Calculated properties

MoReTe4, sheet, +2.4% uniaxial strain along a shortest lattice vector, other dimensions held
functional: DFT (PBEsol)
density of states N(E) averaged over approximately E$_F$ ± 0.2 eV: 0.383 states/eV per atom
elastic strain energy: 5.687 meV atom⁻¹
uniaxial stress (tension positive): 2.265 N/m

CHfNV (space group R3m), biaxially strained by -1% in the (0001) plane
functional: DFT (PBEsol)
density of states N(E) averaged over approximately E$_F$ ± 0.2 eV: 0.416 states/eV per atom
average Fermi velocity: 4.228 10⁵ m/s
elastic strain energy: 3.781 meV atom⁻¹
⟨σ$_∥$⟩ (tension positive): -5.977 GPa

NaCl-type SSc, (111) in-plane biaxial strain of +4.5%, no out-of-plane cell relaxation
functional: DFT (PBE)
density of states N(E) averaged over approximately E$_F$ ± 0.2 eV: 0.609 states/eV per atom
average Fermi velocity: 6.332 10⁵ m/s
elastic strain energy: 44.01 meV atom⁻¹
⟨σ$_∥$⟩ (tension positive): 8.166 GPa

Pb4GeSn3 (space group Cm)
functional: DFT (PBEsol)
density of states N(E) averaged over approximately E$_F$ ± 0.2 eV: 0.198 states/eV per atom

Mn$_5$Pt$_2$Re (space group Amm2), -2.4% strain applied along the [001] axis
functional: SCAN
density of states N(E) averaged over approximately E$_F$ ± 0.2 eV: 0.474 states/eV per atom

MoRu$_2$Ti (space group P4/mmm)
functional: DFT (PBEsol)
density of states N(E) averaged over approximately E$_F$ ± 0.2 eV: 0.753 states/eV per atom
average Fermi velocity: 4.357 10⁵ m/s

HfCrCN (space group P3m1)
functional: rSCAN
density of states N(E) averaged over approximately E$_F$ ± 0.2 eV: 0.393 states/eV per atom
average Fermi velocity: 3.173 10⁵ m/s

ordered Zr$_{0.5}$Ti$_{0.5}$C (space group Pmmn)
functional: TPSS
density of states N(E) averaged over approximately E$_F$ ± 0.2 eV: 0.151 states/eV per atom

L12 GeNi$_3$
functional: PBE+D2
remark: doubtful
density of states N(E) averaged over approximately E$_F$ ± 0.2 eV: 0.471 states/eV per atom

As$_2$CdSi (space group P3m1)
functional: DFT (PBEsol)
density of states N(E) averaged over approximately E$_F$ ± 0.2 eV: 0.370 states/eV per atom
average Fermi velocity: 3.969 10⁵ m/s

ordered Ge$_{0.625}$Sn$_{0.375}$ (space group Pmm2)
functional: DFT-LDA
remark: doubtful
density of states N(E) averaged over approximately E$_F$ ± 0.2 eV: 0.029 states/eV per atom

CuZr (space group Cm)
functional: r2SCAN meta-GGA
density of states N(E) averaged over approximately E$_F$ ± 0.2 eV: 0.881 states/eV per atom

Ge$_4$PbSn (space group P3m1)
functional: DFT (PBE)
density of states N(E) averaged over approximately E$_F$ ± 0.2 eV: 0.119 states/eV per atom
G$_{VRH}$: 25.26 GPa
E$_{VRH}$: 63.52 GPa
single-crystal elastic constant C11: 79.75 GPa
single-crystal elastic constant C12: 25.61 GPa
single-crystal elastic constant C13: 24.31 GPa

HgGa (space group Aem2)
functional: DFT (PBEsol)
remark: doubtful
density of states N(E) averaged over approximately E$_F$ ± 0.2 eV: 0.334 states/eV per atom

NZr (space group P6$_3$/mmc), biaxially strained by -1.5% in the (11$\bar{2}$0) plane
functional: WC
density of states N(E) averaged over approximately E$_F$ ± 0.2 eV: 0.248 states/eV per atom
elastic strain energy: 9.704 meV atom⁻¹
⟨σ$_∥$⟩ (tension positive): -9.096 GPa

C$_5$Hf$_2$NbTi$_2$ (space group R3m)
functional: r2SCAN meta-GGA
density of states N(E) averaged over approximately E$_F$ ± 0.2 eV: 0.215 states/eV per atom

AlAs$_3$Ga$_3$N (space group Pm)
functional: MS2
density of states N(E) averaged over approximately E$_F$ ± 0.2 eV: 0.028 states/eV per atom

ZrSSe (space group R3m)
functional: PBE+D3(BJ)
density of states N(E) averaged over approximately E$_F$ ± 0.2 eV: 0.153 states/eV per atom
average Fermi velocity: 1.796 10⁵ m/s

TiNbAlC (space group P-6m2), -0.8% biaxial strain in the (0001) plane
functional: r2SCAN meta-GGA
density of states N(E) averaged over approximately E$_F$ ± 0.2 eV: 0.324 states/eV per atom
elastic strain energy: 2.248 meV atom⁻¹
⟨σ$_∥$⟩ (tension positive): -3.092 GPa

Si$_2$WZr (space group Pmmm), pressurized to 9 GPa
functional: DFT (PBEsol)
density of states N(E) averaged over approximately E$_F$ ± 0.2 eV: 0.548 states/eV per atom
average Fermi velocity: 5.491 10⁵ m/s

AuNi$_2$Sb (space group Fm$\bar{3}$m)
functional: DFT (PBEsol)
density of states N(E) averaged over approximately E$_F$ ± 0.2 eV: 0.605 states/eV per atom
average Fermi velocity: 5.332 10⁵ m/s

B2 MgSc
functional: r2SCAN meta-GGA
density of states N(E) averaged over approximately E$_F$ ± 0.2 eV: 1.069 states/eV per atom
average Fermi velocity: 3.614 10⁵ m/s

GeIr$_3$PdSi$_3$ (space group Pm), constrained to the PdNi$_3$GeSi$_3$ lattice
functional: DFT (PBE)
density of states N(E) averaged over approximately E$_F$ ± 0.2 eV: 0.298 states/eV per atom

ErHf (space group P$\bar{6}$m2)
functional: DFT (PBEsol)
density of states N(E) averaged over approximately E$_F$ ± 0.2 eV: 3.891 states/eV per atom
average Fermi velocity: 0.975 10⁵ m/s
degree of spin polarisation around E$_F$: -68.34 %
maximum spin magnetic moment on a single atom: 2.465 μB